crystal	case	functional	remark	result
(101)-oriented α-cristobalite SiO2 with a single-silanol surface concentration of 4.9 × 10¹⁴ cm⁻²	C atom (in C6H17HfN2S; bonded to 3 H and C; one of 2 alike) of the adsorbed product of the step O-Hf(NEtMe)3* + H2S → O-Hf(NEtMe)2(SH)* + HNEtMe (earlier: Hf(NEtMe)4 binds at O-H and loses NEtMe as HNEtMe), coverage = 0.61/nm2	PBEsol ΔSCF on r2SCAN+rVV10 geometries	not checked against measurements; the product may have lower forms	C 1s XPS chemical shift with respect to C bonded to 3 H and one C in gaseous tetrakis(ethylmethylamido)hafnium -0.41 eV
the gas-phase reaction GaMe2(Me-amd) → GaMe2 + Me-amd	Me-amd: N,N'-dimethylacetamidinato	a collision-limit estimate on ωB97M-V//PBE0-D3(BJ)	not checked against measurements	log10 of an upper bound on the high-pressure rate constant in s⁻¹ at 300 °C -16.6
fluorinated (-111) face of monoclinic-phase HfO2 carrying 18.3 fluorine atoms per square nanometer	surface O atom (bonded to 3 Hf; 3.3 Å below the adsorbate-free surface's top heavy atom; one of 3 alike) beside intact adsorbed ZrCp(NMe2)3, coverage = 0.76/nm2	r2SCAN ΔSCF on r2SCAN+rVV10 geometries	its lab check passed, but had no case like this; the surface is metastable, as it has a lower form; partly dissociated, with a bond stretched by over 18%; a bond of the surface opens	binding energy Eb of the oxygen 1s level with respect to the vacuum level of the surface without adsorbates (calibrated to one measured line) 537.51 eV; oxygen 1s core-electron binding energy shift (ΔCEBE) from the same level in the substrate -0.32 eV; initial-state part of BE(O 1s) − BE(substrate O 1s) -0.34 eV; relaxation contribution to the O 1s chemical shift with respect to the substrate peak 0.02 eV